DFT results

| Formula | Symmetry | Case | Functional | Remark | Result |
|---|---|---|---|---|---|
| Au₂Nb | I4/mmm, #139 | - | HSE06 hybrid DFT | doubtful | electronic DOS in a window of about ±0.2 eV centered on the Fermi energy 0.548 states/eV per atom; mean carrier speed at the Fermi energy 7.236 10⁵ m/s |
| Al₂Cu | P2₁/m, #11 | - | HSE06 hybrid DFT | - | electronic DOS in a window of about ±0.2 eV centered on the Fermi energy 0.267 states/eV per atom |
| B₄BaPt₄ | I4/m, #87 | boron-site carbon (C_B), site fraction 1/12 | DFT (PBEsol) | - | electronic DOS in a window of about ±0.4 eV centered on the Fermi energy 0.243 states/eV per atom |
| RbSe₂Ti | - | (001)-oriented slab, thickness ≈ 8 Å, indices referred to the ordered cell, S substituted for the outermost Se | DFT-LDA | - | largest single-site spin moment (m_max) 0.674 μB |